Calculated properties

Within HSE06, substitutional iron (Fe_In) with additional hydrogen near the a-HfO2/a-In2O3 heterointerface (at a depth of 3.0 Å in amorphous In2O3 from interface 1) (remark: one site in one model; this method missed its lab check) is found to have an isotropic Fe-57 hyperfine coupling constant of the atom with the largest spin density, charge state +4 of -20.0 MHz.